First-principles data

a 6-atom Sb cluster on 4H-SiC(0001), with one H on each top Si atom, lowest heaped or upright form / r2SCAN+rVV10 / shortest Sb-Sb distance within the cluster 2.85 Å / shortest distance to a surface H atom 3.19 Å / net Bader charge on the cluster 0.05 e / net Hirshfeld spin moment on the cluster 0.0 μB / adhesion energy against the free cluster frozen in this shape (positive if bound) 0.62 eV
a 5-atom Sb cluster on bare GaAs(110), lowest flat-lying form / r2SCAN+rVV10 (remark: the flat form isn't level) / shortest Sb-Sb distance within the cluster 2.81 Å / shortest distance to a surface As atom 2.62 Å / net Bader charge on the cluster 0.21 e / net Hirshfeld spin moment on the cluster 0.6 μB / adhesion energy against the free cluster frozen in this shape (positive if bound) 6.19 eV